Computed values

HISS run on MnRuCoGa (F-43m), (110) surface, 4.1 Å film finished: magnetic moment = 1.9 μB per atom
HSE06 run on RbBrF2 (R-3m, rhombohedral), (11-20) surface, 9.1 Å thick layer finished: EA = 2.3 eV
HSE06 run on CaAu5 (P6/mmm), Ni substituting for Au (8-fold site), 1 in 30 finished: D(E) averaged from about 0.4 eV below to about 0.4 eV above EF = 0.284 states/eV per atom
r2SCAN run on CoPt5, (110)-cut slab, ~8 Å thick ({100} of the parent cubic lattice), outermost Co replaced by Ni finished: magnetic moment = 0.5 μB per atom